Calculated properties

- Mg4Ta3TiN8 in No. 166, neutral Ti-on-Mg antisite defect (site 1 of 2), 32-atom cell, from the pure elements: DFT-HSE06 (remark: doubtful: it includes the strain energy of another functional's geometry) formation energy -1.0 eV
- CuTa2O6 in No. 44: DFT-r2SCAN net magnetization 0.1 μB per atom